First-principles data

Within RPBE, neutral C_{i} in NiSi (space group Pmmn) (32-atom supercell) is found to have a density of states within about 0.4 eV of the Fermi level of 0.313 states/eV per atom.

Within DFT (LDA), ZrTiSi4 (space group Amm2) is found to have a density of states within about 0.4 eV of the Fermi level of 0.296 states/eV per atom.

Within AM05, neutral V_{Si} (next to 3 C) in CSi3 (space group P3m1) (36-atom supercell) is found to have a density of states within about 0.4 eV of the Fermi level of 0.147 states/eV per atom.

A neutral Cu-on-Al antisite in AuCuAl4 (space group I422) (24-atom cell) was studied in DFT-PBEsol, where its density of states within about 0.4 eV of the Fermi level equals 0.361 states/eV per atom.

Bi_{Si} in fluorite-type CoSi2 (1 out of 16) was studied in revPBE, where its density of states within about 0.4 eV of the Fermi level equals 0.349 states/eV per atom.

VMoN2 (space group P-3m1) was studied in DFT (r2SCAN), where its density of states within about 0.4 eV of the Fermi level equals 0.455 states/eV per atom.

Pt (space group Fm-3m) was studied in DFT-PBEsol, where its density of states within about 0.4 eV of the Fermi level equals 1.525 states/eV per atom.

N substituting for O in HfOTe (space group P3m1) (25% N) was studied in r2SCAN+rVV10, where its density of states within about 0.4 eV of the Fermi level equals 0.128 states/eV per atom.

Within DFT-PBEsol, Ba2SnRuO6 (space group P4/mmm) is found to have a density of states within about 0.4 eV of the Fermi level of 0.384 states/eV per atom, a spin polarisation near the Fermi level of 0.19 % and a largest spin moment on one atom of 0.640 μB.

Within PBE+D3(BJ), P_{Se} (next to 3 Mo) in TaMoS2Se2 (space group P3m1) (1 out of 8) is found to have a density of states within about 0.4 eV of the Fermi level of 0.472 states/eV per atom.

Hf2Ta2VC5 (space group R3m) was studied in DFT-PBEsol, where its density of states within about 0.4 eV of the Fermi level equals 0.318 states/eV per atom.

The (11-20) face of nickeline (NiAs) (space group P63/mmc) (7.3-Å-thick slab) was studied in revPBE+SOC, where its density of states within about 0.4 eV of the Fermi level equals 0.630 states/eV per atom.

Within DFT-PBEsol, neutral V_{Co} in NiCo2Si6 (space group P-3m1) (36-atom supercell) is found to have a density of states within about 0.4 eV of the Fermi level of 0.232 states/eV per atom.

Within DFT-PBEsol, Mn2CoCuSb2 (space group P-4m2) is found to have a density of states within about 0.4 eV of the Fermi level of 0.350 states/eV per atom, a spin polarisation near the Fermi level of 55.25 % and a largest spin moment on one atom of 3.587 μB.

Ta2W3Mo2 (space group Fmm2) was studied in DFT (LDA), where its density of states within about 0.4 eV of the Fermi level equals 0.522 states/eV per atom.

Ta substituting for V (6-fold site) in V3B2 (space group P4/mbm) (1 in 18) was studied in DFT (r2SCAN), where its density of states within about 0.4 eV of the Fermi level equals 0.368 states/eV per atom.

Within DFT (r2SCAN), I substituting for Te (next to 3 W) in NbWTe4 (space group P-6m2) (1 in 16) (remark: doubtful: the average over energy may be far from the value at the Fermi level itself, and can even change the other way) is found to have a density of states within about 0.4 eV of the Fermi level of 0.440 states/eV per atom.

Within DFT-PBE, N_{C} (next to 1 Mo and 3 Si) in MoSiC2 (space group P63mc) (doped with 6.25% nitrogen) is found to have a density of states within about 0.4 eV of the Fermi level of 0.500 states/eV per atom.

Within DFT-PBEsol, HfW2NbO8 (space group P2/m) is found to have a density of states within about 0.4 eV of the Fermi level of 0.445 states/eV per atom.

Within DFT (r2SCAN), Cr substituting for Mn in L12 MnPt3 (space group Pm-3m) (1 in 8) is found to have a density of states within about 0.4 eV of the Fermi level of 0.758 states/eV per atom, a spin polarisation near the Fermi level of 21.84 %, a net spin moment of the cell of 35.53 μB and a largest spin moment on one atom of 4.117 μB.

Within DFT-PBEsol, Co substituting for Cu in NiAs-type SnCu (space group P63/mmc) (1 in 16) is found to have a density of states within about 0.4 eV of the Fermi level of 0.329 states/eV per atom.

Within DFT (LDA), NbWS2Se2 (space group P-6m2) is found to have a density of states within about 0.4 eV of the Fermi level of 0.401 states/eV per atom.

Neutral Zr_{Se} (site 4 of 5) in a sheet of Hf2ZrSe5Te (27-atom supercell) was studied in DFT (LDA), where its density of states within about 0.4 eV of the Fermi level equals 0.377 states/eV per atom.

Within r2SCAN+rVV10, SnPbSi6C4Ge4 (space group Pm) is found to have a density of states within about 0.4 eV of the Fermi level of 0.260 states/eV per atom.

Al substituting for Pb (8-fold site) in shandite-type Co3Pb2S2 (space group R-3m) (12.5% Al) was studied in DFT (r2SCAN), where its density of states within about 0.4 eV of the Fermi level equals 0.450 states/eV per atom, its spin polarisation near the Fermi level equals -49.43 %, its net spin moment of the cell equals 16 μB and its largest spin moment on one atom equals 1.478 μB.

Within WC, Au (space group Fm-3m) is found to have a density of states within about 0.4 eV of the Fermi level of 0.322 states/eV per atom.

Within rev-vdW-DF2, B_{C} in Si2CGe (space group R3m) (1 out of 7) (remark: doubtful) is found to have a density of states within about 0.4 eV of the Fermi level of 0.144 states/eV per atom.

A two-dimensional crystal of Sn2Ge2Te5Se3 was studied in r2SCAN+D3(BJ), where its density of states within about 0.4 eV of the Fermi level equals 0.392 states/eV per atom.

Within DFT (r2SCAN), ZrAs2 (space group Pnma) is found to have a density of states within about 0.4 eV of the Fermi level of 0.156 states/eV per atom.

Within DFT-PBEsol, HfZr2N3 (space group P-3m1) is found to have a density of states within about 0.4 eV of the Fermi level of 0.308 states/eV per atom.

Neutral V_{Sn} (site 1 of 3) in Sn3Ge5 (space group R3m) (32-atom supercell) was studied in DFT-PBEsol, where its density of states within about 0.4 eV of the Fermi level equals 0.250 states/eV per atom.

Within DFT-PBEsol, neutral He_{i} in Na2NBr (space group P-6m2) (32-atom supercell) is found to have a density of states within about 0.4 eV of the Fermi level of 0.310 states/eV per atom.